{"compound": "rhombohedral Rb₂KCu₃P₂", "space_group": "R-3m", "method": "r2SCAN+D3(BJ)", "remark": "doubtful: it includes the strain energy of another functional's geometry", "E_f [eV atom⁻¹]": -0.4}
{"compound": "orthorhombic K₂PtSb₂", "space_group": "Cmcm", "method": "PET-MAD-S 1.6 (machine-learned potential)", "E_f [eV atom⁻¹]": -0.6}
{"compound": "Sb3SeS2", "space_group": "P1", "method": "rev-vdW-DF2", "E_f [eV atom⁻¹]": -0.2}
{"compound": "monoclinic Sn₄GeSSe₉", "space_group": "Cm", "system": "2D sheet, 1 layer", "method": "optB88-vdW", "remark": "doubtful: it includes the strain energy of another functional's geometry", "E_f [eV atom⁻¹]": -0.2}
{"compound": "hexagonal Y₃PtAl₃Si₂", "space_group": "P-62m", "method": "DFT (PBEsol)", "E_f [eV atom⁻¹]": -0.9}
{"compound": "monoclinic SrAgO₂", "space_group": "C2/m", "method": "SevenNet-l3i5 (machine-learned potential)", "E_f [eV atom⁻¹]": -1.5}
{"compound": "cubic YZrZn₂", "space_group": "Fm-3m", "method": "DFT (PBEsol)", "E_f [eV atom⁻¹]": -0.3}
{"compound": "rhombohedral Pd₂NiSn₄", "space_group": "R-3m", "method": "HSE06 hybrid DFT", "remark": "doubtful: it includes the strain energy of another functional's geometry", "E_f [eV atom⁻¹]": -0.4}
{"compound": "NbReS4", "space_group": "P-1", "system": "sheet, 1 layer", "method": "r2SCAN+D3(BJ)", "E_f [eV atom⁻¹]": -0.9}
{"compound": "cubic TaNb₃Rh₁₂", "space_group": "Im-3m", "method": "DFT (PBEsol)", "E_f [eV atom⁻¹]": -0.6}
{"compound": "Ca3Pt2In3", "space_group": "P-62m", "method": "PET-OMat-S (machine-learned potential)", "E_f [eV atom⁻¹]": -0.7}
{"compound": "monoclinic LiH₄PCO₃", "space_group": "P2₁/c", "method": "r2SCAN+rVV10", "E_f [eV atom⁻¹]": -1.4}
{"compound": "tetragonal Ta₂NbW₅", "space_group": "I4/mmm", "method": "r2SCAN meta-GGA", "E_f [eV atom⁻¹]": -0.1}
{"compound": "Cd2Zn4S2TeSe3", "space_group": "C2", "method": "DFT-LDA", "remark": "doubtful: it includes the strain energy of another functional's geometry", "E_f [eV atom⁻¹]": -0.5}
{"compound": "orthorhombic Co₄SiGe", "space_group": "Pmn2₁", "method": "r2SCAN meta-GGA", "remark": "doubtful", "E_f [eV atom⁻¹]": -0.2}
{"compound": "monoclinic Mg₂CdHgZn₂Te₆", "space_group": "C2", "method": "WC", "remark": "doubtful: it includes the strain energy of another functional's geometry", "E_f [eV atom⁻¹]": -0.5}